Calculated properties

PET-OMat-S (machine-learned potential) run on Sr2Cu4GeP3 in P-4m2, neutral P vacancy (5-fold site), 40-atom cell, from the pure elements finished: formation enthalpy = 2.32 eV